First-principles data

TiSi2 (space group Cmcm), He at a vacancy trap on the Ti sublattice | r²SCAN+rVV10 on rescaled r²SCAN geometries (remark: not checked against measurements) | log10 of the vacancies per host atom needed to trap half of the He (100 °C) -41.3 | log10 of the vacancies per host atom needed to trap half of the He (400 °C) -23.3 | log10 of the vacancies per host atom needed to trap half of the He (800 °C) -14.9